With HSE06 + SOC, we obtain for electron transport in ZnBeSe2 (space group #122) a thermoelectric power at 600 K and a carrier density of 1e+18 cm⁻³ of -516 uV/K, a thermoelectric power at 600 K and a carrier density of 1e+19 cm⁻³ of -322 uV/K, a thermoelectric power at 600 K and a carrier density of 1e+20 cm⁻³ of -159 uV/K and a thermoelectric power at 600 K and a carrier density of 1e+21 cm⁻³ of -65 uV/K.
With HSE06 + SOC, we obtain for hole-type charge carriers in sodium indate (NaInO2) (space group #166) a thermoelectric power at 600 K and a carrier density of 1e+18 cm⁻³ of 896 uV/K, a thermoelectric power at 600 K and a carrier density of 1e+19 cm⁻³ of 697 uV/K, a thermoelectric power at 600 K and a carrier density of 1e+20 cm⁻³ of 499 uV/K and a thermoelectric power at 600 K and a carrier density of 1e+21 cm⁻³ of 300 uV/K.
Calculations on hole-type charge carriers in Mg2ZnTe3 (space group #9) with r2SCAN + SOC yield a thermoelectric power at 600 K and a carrier density of 1e+18 cm⁻³ of 614 uV/K, a thermoelectric power at 600 K and a carrier density of 1e+19 cm⁻³ of 417 uV/K, a thermoelectric power at 600 K and a carrier density of 1e+20 cm⁻³ of 226 uV/K and a thermoelectric power at 600 K and a carrier density of 1e+21 cm⁻³ of 79 uV/K.
With HSE06 + SOC, we obtain for hole-type charge carriers in NaSrAs (space group #189) a thermoelectric power at 600 K and a carrier density of 1e+18 cm⁻³ of 559 uV/K, a thermoelectric power at 600 K and a carrier density of 1e+19 cm⁻³ of 364 uV/K, a thermoelectric power at 600 K and a carrier density of 1e+20 cm⁻³ of 193 uV/K and a thermoelectric power at 600 K and a carrier density of 1e+21 cm⁻³ of 111 uV/K.